DFT results

| crystal | symmetry | method | volume [Å^3/atom] |
|---|---|---|---|
| orthorhombic Al₅NP₄ | Imm2 | GFN1-xTB (tight binding) | 19.5 |